Computed values

crystal	functional	stretched Ir-C bond length in the TS geometry (bond breaking) [angstrom]	rigid-slab imaginary frequency at the first-order saddle point, given as a positive number [cm^-1]	Bader charge on the adsorbate in the transition state (net) [e]	zero-point energy contribution to the forward activation barrier [eV]
Ir(c-CCHCHCHCH)* → Ir* + c-CCHCHCHCH* on Ir(100)	rev-vdW-DF2	2.82	64	-0.31	-0.02